Simulation summary

Within DFT (r2SCAN), orthorhombic NiSi (Pnma) (MnP structure, setting with c > a > b, under uniaxial compressive stress along [010]) is found to have a lowest phonon frequency (over a small supercell's wavevectors without the translations, negative if imaginary, at 4% compressive strain) of 3.77 THz.